Calculated properties

At the RPBE//r2SCAN+rVV10 level, the reaction Si-H* + SiH2(NEt2)2 → Si-SiH2(NEt2)* + HNEt2 (ligand exchange on a hydrogen-ended surface) on Si(100)-(2×1):H, one H per surface dimer atom (cell cross-section 1.18 nm² parallel to the surface) (remark: not checked against measurements; a higher saddle may lie on the way; a lower path may exist; crowded by its periodic images; the by-product is still bonded; the saddle covers only part of the step; the saddle may be that of another motion) shows a reverse barrier (from the adsorbed products) of 0.20 eV.